DFT results

TiGeTe6 [C2/m] | r2SCAN + spin-orbit coupling (remark: The undoped crystal's own electrons and holes change the coefficient by 10 μV/K or more up to 10¹⁹ per cm³ at 600 K and up to 10²⁰ at 900 K, and the second set's often at heavier doping and lower temperature too. Those values, of which some even have their sign reversed, hang on the gap, and on giving electrons and holes the same relaxation time. r2SCAN usually makes a gap too narrow. HSE06 gives these bands a gap of 0.48 eV) | intrinsic thermopower at 300 K: -96 μV/K | intrinsic thermopower at 600 K: -42 μV/K | intrinsic thermopower at 900 K: -12 μV/K
AsTeS2 [P1] | r2SCAN and r2SCAN+rVV10 | refractive index for light polarized at θ = 87° from z and φ = 170° from x: 2.372 | refractive index for light polarized at θ = 4° from z and φ = 39° from x: 2.823 | refractive index for light polarized at θ = 87° from z and φ = −100° from x: 3.140